DFT results

Si(111), with one Br on each top Si atom, etch step (*Si)3SiBr + H2O(g) → (*Si)2SiBr(OH) + *SiH (H2O breaking the Si-Si back bond), 1.15 nm² cell by r²SCAN+rVV10 (remark: this method missed its lab check on barriers; a higher saddle may lie on the way) -> forward barrier from the adsorbed state 2.68 eV, ΔE$_{TS}$ vs. isolated reactants 2.60 eV, reverse activation energy 1.87 eV, overall energy barrier (largest rise from any state to a later one) 2.68 eV